cubic NbRu4Al [F-43m] by DFT-PBEsol => lowest optical phonon at the zone centre (negative if imaginary) -85.64 cm⁻¹
triclinic BeAg2SiTe3S [P1] by r2SCANh => onset of strong absorption (10 per μm) 2.786 eV, reflectance at 589 nm 26.26 %, refractive index at 589 nm 3.102, extinction coefficient at 589 nm 0.003, refractive index at 193 nm 2.076, extinction coefficient at 193 nm 2.025
triclinic C8H14O4 [P1], (010)-plane biaxial strain: -1% by r2SCAN0 (remark: doubtful: the cell may not be fully relaxed) => theoretical smallest direct gap 7.994 eV
LiLa2RuO6 [C2/m], -3.6% biaxial strain in the (001) plane by optB88-vdW => net magnetic moment 0.30 μB per atom